| Formula | Space group | System | Theory | Longest Si–X distance (X = first-shell neighbor) [Å] | Mean transverse normal strain [%] |
|---|---|---|---|---|---|
| SnGe4Si7 | Cm | +0.75% uniaxial strain along [010] | r2SCAN meta-GGA | 2.540 | -0.147 |